r2SCAN+rVV10//rev-vdW-DF2 run on CHCHCO on Co(0001) (remark: the same calculation in rev-vdW-DF2 missed its lab check) finished: formation energy (against CH4(g), H2O(g) and H2(g)) = 4.15 eV
DFT-HSE06 run on F occupying the oxygen site in a-In2O3, site mean, EF set to the CBM, μ values = ½E(F2) and ½E(O2) (remark: a learned potential made the glass; not checked against measurements; some sites trap no further electrons) finished: formation energy (charge +1) = -1.55 eV
DFT-r2SCAN run on F_O defect in a-In-Ga-Zn-O with a cation ratio of In:Ga:Zn = 1:4:1, O site with O–Ga bonds of 1.88, 1.89 and 2.00 Å before defect formation, εF at the CBM, μ = ½E(F2) and ½E(O2) (remark: a learned potential made the glass; not checked against measurements; one site in one model; may include the glass's own relaxation; includes a lasting rearrangement of the glass) finished: formation energy (charge +1) = -0.65 eV
RPBE//rev-vdW-DF2 run on Mo(N(CH3)2)3 adsorbed on Si-terminated tetragonal MoSi2(112) precovered with 14.5 Si per nm², A = 1.65 nm² (remark: the same calculation in rev-vdW-DF2 missed its lab check on clean surfaces; the surface itself rearranges; an adsorbed state may be short-lived; the search may have missed a lower arrangement of the layer) finished: formation energy (against Mo(s), CH4(g), NH3(g) and H2(g)) = 8.20 eV, change in adsorption energy from the clean surface (positive if weaker) = 1.86 eV
HISS run on a-In-Ga-Zn-O (In:Ga:Zn = 1:2:1) containing an F_i defect, fluoride site at q = -1, bond lengths F–Ga 2.01 Å and F–In 2.40 Å, EF at the CBM, referenced to ½F2 (remark: a learned potential made the glass; not checked against measurements; one site in one model) finished: formation energy (charge -1) = -3.71 eV
DD-PBE0 run on F on O's site in amorphous Ga2O3, at an O site originally bonded to Ga at 1.82 Å, Ga at 1.87 Å, Ga at 2.16 Å, Fermi level at the conduction band minimum, against ½F2 and ½O2 (remark: a learned potential made the glass; not checked against measurements; one site in one model) finished: formation energy (charge +1) = 0.46 eV, formation energy (charge -1) = -0.50 eV
DFT-r2SCAN run on a-In-Ga-Zn-O (In:Ga:Zn = 4:1:1) containing an F_i defect, fluoride site at q = -1, F–In bond lengths 2.09 and 2.13 Å, Fermi level at the CBM, referenced to ½F2 (remark: a learned potential made the glass; not checked against measurements; one site in one model) finished: formation energy (charge -1) = -3.49 eV
r2SCAN+rVV10//rev-vdW-DF2 run on adsorbed cyclo-C(CH2CH3)CH2CH2CH2CH2CH2 on the (110) surface of molybdenum (remark: the same calculation in rev-vdW-DF2 missed its lab check) finished: formation energy (against CH4(g) and H2(g)) = 5.36 eV
optB88-vdW//rev-vdW-DF2 run on CH3CHOH adsorbed on Rh(111) precovered with 6.0 Cl per nm², 1.01 nm² cell (remark: the same calculation in rev-vdW-DF2 missed its lab check on clean surfaces) finished: formation energy (against CH4(g), H2O(g) and H2(g)) = 1.30 eV, change in adsorption energy from the clean surface (positive if weaker) = 0.05 eV
r2SCAN+rVV10//rev-vdW-DF2 run on adsorbed MoO(OH)Cl on β-phase Mo2N(001) with a mixed Mo–N termination (remark: the same calculation in rev-vdW-DF2 missed its lab check) finished: formation energy (against Mo(s), HCl(g), H2O(g) and H2(g)) = -4.01 eV
HISS run on a-In-Ga-Zn-O (In:Ga:Zn = 2:1:1) containing an Cl_i defect, at a site where it rests at charge -1 as a chloride ion, with Cl bonded to In at 2.62 Å, In at 2.65 Å, In at 2.77 Å, In at 2.96 Å, In at 2.97 Å, Fermi level at the conduction band minimum, against ½Cl2 (remark: a learned potential made the glass; not checked against measurements; one site in one model) finished: formation energy (charge -1) = -0.66 eV
optB88-vdW//rev-vdW-DF2 run on Ni(CH3CH(CH3)NC(CH3)NC(CH3)CH3) surface species on NiAl(110) whose outermost layer consists of Al and Ni atoms (remark: the same calculation in rev-vdW-DF2 missed its lab check) finished: formation energy (against Ni(s), CH4(g), NH3(g) and H2(g)) = 6.62 eV
DFT-r2SCAN run on N_O defect in a-In-Ga-Zn-O with a cation ratio of In:Ga:Zn = 4:2:3, O site with Zn–O = 1.90 Å and In–O = 2.05, 2.19 Å before defect formation, EF = E_CBM, chemical potentials from ½N2 and ½O2 (remark: a learned potential made the glass; not checked against measurements, and a related check on crystals missed; a single hole may be bound too weakly; one site in one model; may include the glass's own relaxation) finished: formation energy (charge 0) = 4.49 eV
rev-vdW-DF2 run on atomic H adsorbed on Si/Ti-terminated C54-TiSi2(131) (axes a < b < c) (remark: this method missed its lab check) finished: formation energy (against H2(g)) = -0.24 eV
DD-PBE0 run on a-In-Ga-Zn-O (In:Ga:Zn = 2:1:3) containing an O_i defect, at a site where it rests at charge 0 as a peroxide ion, with O bonded to In at 2.15 Å, In at 2.27 Å, and O bonded to Zn at 1.93 Å, Zn at 2.07 Å, Fermi level at the conduction band minimum, against ½O2 (remark: a learned potential made the glass; not checked against measurements, and a related check on crystals missed; a single hole may be bound too weakly; one site in one model) finished: formation energy (charge -1) = 0.18 eV
rev-vdW-DF2 run on N/Ti-terminated TiN(100) with adsorbed TiNCl3 (remark: this method missed its lab check) finished: formation energy (against Ti(s), HCl(g), NH3(g) and H2(g)) = -6.59 eV
r2SCAN+rVV10//rev-vdW-DF2 run on Nb(CO) on Si-terminated NbSi2(10-12) (remark: the same calculation in rev-vdW-DF2 missed its lab check; the surface itself rearranges) finished: formation energy (against Nb(s), CH4(g), H2O(g) and H2(g)) = 1.24 eV
rev-vdW-DF2 run on SiBr2CH3 adsorbed on Si-terminated tetragonal WSi2(112) (remark: this method missed its lab check; some starts fell apart, so it may be short-lived) finished: formation energy (against CH4(g), SiH4(g), HBr(g) and H2(g)) = -2.67 eV
DFT-HSE06 run on a-In-Ga-Zn-O (In:Ga:Zn = 1:1:4) containing an Cl_i defect, where at charge -1 it settles as chloride, Cl forming 2.38 Å and 2.83 Å bonds to Zn, Fermi level at the bottom of the conduction band, ½Cl2 as the reference state (remark: a learned potential made the glass; not checked against measurements; one site in one model) finished: formation energy (charge -1) = -1.48 eV
r2SCAN+rVV10//rev-vdW-DF2 run on CH2N on Ni(111) (remark: the same calculation in rev-vdW-DF2 missed its lab check) finished: formation energy (against CH4(g), NH3(g) and H2(g)) = 1.19 eV
optB88-vdW//rev-vdW-DF2 run on CH3C(CH)(CH3)NH2 adsorbed on Ru(0001) (remark: the same calculation in rev-vdW-DF2 missed its lab check) finished: formation energy (against CH4(g), NH3(g) and H2(g)) = 1.82 eV
DFT-HSE06 run on O-site N in amorphous In-Ga mixed oxide ([In]:[Ga] = 1:1), mean across 9 sites, defect anion's nearest neighbours 1 In and 2 Ga, Fermi level at Ec, referred to ½N2 and ½O2 (remark: a learned potential made the glass; not checked against measurements, and a related check on crystals missed; a single hole may be bound too weakly) finished: formation energy (charge 0) = 4.67 eV
DFT-HSE06 run on (O2)_i in amorphous In–Ga–Zn–O (In:Ga:Zn = 2:3:1), relative to O2 gas with EF at the conduction band minimum, for a void-adjacent site whose q = 0 configuration is triplet O2 with neither O metal-bound (remark: a learned potential made the glass; not checked against measurements, and a related check on crystals missed; without dispersion; one site in one model; includes a lasting rearrangement of the glass) finished: formation energy (charge -1) = 0.55 eV
HISS run on an interstitial N2 molecule in amorphous In-Ga oxide (In:Ga = 1:2), at a site beside a void where it rests at charge 0 as an N2 molecule, with N bonded to no metal, and N bonded to no metal, Fermi level at the conduction band minimum, against N2 gas (remark: a learned potential made the glass; not checked against measurements; without dispersion; one site in one model) finished: formation energy (charge 0) = 1.40 eV